Simulation summary

amorphous HfO2 with 6.7 OH per nm², reaction FC6H4NH2* → FC6H4NH2 at a full inhibitor layer of FC6H4NH2 (bound by FC6H4NH2 + OH* → C6H5NF* + H2O; 3.3 per nm²), 1.19 nm² cell; transition-state theory on r2SCAN+rVV10 (remark: this method missed its lab check on layers' densities and losses; one patch of a glass that a learned potential made; the saddle may be that of another motion); Arrhenius activation energy of the forward reaction at 250 °C: 0.42 eV; common logarithm of the preexponential factor (in s⁻¹) of the forward rate constant at 250 °C: 13.3; log10 of the forward reaction rate constant in s⁻¹, T = 250 °C: 9.3; log10 kr (reverse reaction, kr in s⁻¹) at 250 °C: 9.1